Calculated properties

CCSD(T)//ωB97X-D3(BJ) run on gas-phase dissociative ionization e⁻ + AuMe → Au⁺ + CH3 + 2 e⁻ (remark: not checked against measurements) finished: thermochemical onset at 0 K = 11.83 eV
r2SCAN-D4//ωB97X-D3(BJ) run on electron-impact dissociative attachment of CClBrI gas forming CClBr and I⁻ (remark: not checked against measurements) finished: thermochemical onset at 0 K = -1.17 eV
PBE0-D3(BJ)//ωB97X-D3(BJ) run on gas-phase dissociative ionization e⁻ + SnCl2(NMe2) → SnCl(NMe2) + Cl⁺ + 2 e⁻ (remark: not checked against measurements) finished: thermochemical onset at 0 K = 15.27 eV
B2GP-PLYP-D3(BJ)//ωB97X-D3(BJ) run on the gas-phase dissociative electron attachment e⁻ + Mo(NtBu)2Me → Mo(NtBu)2⁻ + CH3 (remark: not checked against measurements) finished: thermochemical onset at 0 K = 1.95 eV
r2SCAN-D4//ωB97X-D3(BJ) run on gas-phase dissociative electron attachment e⁻ + Ta(iPr)F4 → Ta(iPr)F3 + F⁻ (remark: not checked against measurements) finished: thermochemical onset at 0 K = 2.85 eV
PBE0-D3(BJ)//ωB97X-D3(BJ) run on the gas-phase dissociative ionization e⁻ + Mo(O)MeCl → MoOCl + CH3⁺ + 2 e⁻ (remark: not checked against measurements) finished: thermochemical onset at 0 K = 12.76 eV
r2SCAN-D4//ωB97X-D3(BJ) run on fragmentation of gaseous La(OH)₃ into La(OH)₂ and OH⁻ upon electron capture (remark: not checked against measurements) finished: thermochemical onset at 0 K = 3.41 eV
PBE0-D3(BJ)//ωB97X-D3(BJ) run on gas-phase electron–CF₃CH₂I collision process yielding the CF₃CHI⁺ fragment ion, a neutral H atom and 2 free electrons, parent molecule: 1,1,1-trifluoro-2-iodoethane finished: thermochemical onset at 0 K = 13.04 eV
r2SCAN-D4//ωB97X-D3(BJ) run on formation of the PH₃⁺/AuCl⁻ ion pair in electron collisions with free AuCl(PH₃) molecules (remark: not checked against measurements) finished: thermochemical onset at 0 K = 10.00 eV
B2GP-PLYP-D3(BJ)//ωB97X-D3(BJ) run on the gas-phase dissociative ionization e⁻ + Pb(OH)4 → Pb(OH)3 + OH⁺ + 2 e⁻ (remark: not checked against measurements) finished: thermochemical onset at 0 K = 15.35 eV
ωB97M-V//ωB97X-D3(BJ) run on gas-phase dissociative electron attachment e⁻ + HNEtMe → NEtMe + H⁻, parent molecule: ethylmethylamine (remark: not checked against measurements) finished: thermochemical onset at 0 K = 3.15 eV
PBE0-D3(BJ)//ωB97X-D3(BJ) run on gas-phase dissociative ionization e⁻ + AlMe(NEtMe) → AlMe + NEtMe⁺ (rearranged) + 2 e⁻ (remark: not checked against measurements) finished: thermochemical onset at 0 K = 7.65 eV